DFT results

r2SCAN+SOC gives a neutral Sn vacancy in trigonal barium tin bismuth oxide (Ba3Sn2BiO9) (No. 164) (30-atom supercell, referenced to the pure elements) (remark: doubtful: it includes the strain energy of another functional's geometry) a defect formation energy of 9.20 eV.
r2SCAN+SOC predicts that the (11-20) surface plane of hexagonal magnesium platinum palladium germanide (Mg4PtPdGe2) (No. 187) (8.8 Å thick film) has a work function of 4.14 eV.
r2SCAN+D3(BJ)-ATM gives tetragonal intermetallic WZnAl2 (No. 119) a density of states within about 0.4 eV of the Fermi level of 0.150 states/eV per atom.
DFT-r2SCAN predicts that a Si substitutional on Ga (next to 4 Cu, 4 Ga and 2 Pd) in orthorhombic intermetallic Pd2Cu3Ga8 (No. 65) (site fraction 1/16) (remark: doubtful: the k-mesh, or the interpolation on it, may be too coarse) has a lattice constant a of 8.110 Å, a lattice constant b of 12.90 Å, a lattice constant c of 3.884 Å and a mean distance from the doped site to its 10 nearest neighbours of 2.602 Å.
DFT-PBEsol gives the neutral Sr self-interstitial in orthorhombic ordered Sr0.5Ca0.5Ag (No. 51) (32-atom supercell, referenced to the pure elements) a defect formation energy of 2.31 eV.
DFT-r2SCAN predicts that a Rh substitutional on Au in tetragonal intermetallic TiAu2 (No. 139) (site fraction 1/18) has a density of states within about 0.4 eV of the Fermi level of 0.503 states/eV per atom, a spin polarisation near the Fermi level of 23.43 %, a net spin moment of the cell of 2.562 μB and a largest spin moment on one atom of 0.517 μB.
DFT-HSE06 predicts that the (1 0 1) surface plane of tetragonal intermetallic Ba3Sr4 (No. 139) (4.7 Å thick film) has a theoretical band gap of 0.00 eV.
DFT-HSE06 predicts that a neutral Ni-on-Fe antisite (next to 4 B, 8 Co, 2 Fe and 1 Ni) in Fe3Co4NiB4 (Cmm2) (36-atom cell) has a density of states within about 0.4 eV of the Fermi level of 0.233 states/eV per atom, a spin polarisation near the Fermi level of -11.18 %, a net spin moment of the cell of 39.62 μB and a largest spin moment on one atom of 3.002 μB.
DFT (LDA) predicts that a Si substitutional on Fe (4-fold site) in tetragonal iron(II,III) oxide (No. 141) (site fraction 1/12) (remark: doubtful: it includes the strain energy of another functional's geometry) has a substitution energy of -4.79 eV.
DFT-HSE06 gives an As substitutional on Te in orthorhombic AgLaSrSTe2 (No. 63) (site fraction 1/12) (remark: doubtful: a missing or small moment may come from starting with too little spin, or none) a theoretical widest gap near the Fermi level of 1.360 eV.
r2SCAN+D3(BJ)-ATM gives the (010) surface of BiAlTe3 (P21/m) (12.4 Å film) a surface energy of 0.25 J/m².
DFT-r2SCAN gives the (100) surface of MoCo3Ni4 (I4/mmm) (3.5 Å film) a surface energy of 2.53 J/m².
DFT-HSE06 gives a neutral Cu-on-Si antisite in Cu2SiSe4 (I-42m) (35-atom cell, from the pure elements) (remark: doubtful: it includes the strain energy of another functional's geometry) a defect formation energy of 2.71 eV.
DFT-HSE06 predicts that the (010) surface of TiWO5 (Cm) (9.4 Å film) has a theoretical band gap of 2.63 eV.
DFT-HSE06 predicts that the (1 1 0) surface plane of orthorhombic ordered Ga0.5In0.5As (No. 26) (7.2 Å thick film) has a mean distance to the nearest neighbour of 2.469 Å, a distance between the film's outermost nuclei of 5.349 Å and a shortest distance between two atoms of 2.377 Å.
DFT-HSE06 gives a Pt substitutional on Zn in wurtzite-derived zinc silicon nitride (site fraction 1/8) a lattice constant a of 5.233 Å, a lattice constant b of 6.350 Å, a lattice constant c of 5.028 Å, a mean distance from the doped site to its 4 nearest neighbours of 2.173 Å and a change in volume per atom of 1.408 %.